First-principles data

O hopping along O-Si⁴⁺-O in amorphous SiO2, model G (around 75: Si-O-Si 133° and 170°) at +1.5% strain by HSE06 (VASP, on relaxed structures, test path: True) -> ΔE of the hop -0.602 eV, activation energy for migration 1.73 eV